At the r2SCAN+rVV10 level, LaPd4Zn2 (I4/mmm) shows a density of states within about 0.2 eV of the Fermi level of 0.362 states/eV per atom. According to GGA-PBEsol, Sc2RuPt (P4/mmm) has a density of states within about 0.2 eV of the Fermi level of 0.255 states/eV per atom. According to r2SCAN-L, MoS3 (Imma) (+2% biaxial strain in (001), no Poisson relaxation) has a density of states within about 0.2 eV of the Fermi level of 0.693 states/eV per atom. According to r2SCAN+SOC, WGeSi (Cmmm) has a density of states within about 0.2 eV of the Fermi level of 0.125 states/eV per atom.